{"compound": "(10-10) Nb2PtAl3 surface", "space_group": "P6_3/mmc", "system": "9.0 Å film", "method": "r2SCAN meta-GGA", "work function Φ [eV]": 3.98}
{"compound": "(110) Sc2RuSn surface", "space_group": "P4/mmm", "system": "6.8 Å film", "method": "GGA-PBEsol", "work function Φ [eV]": 4.07}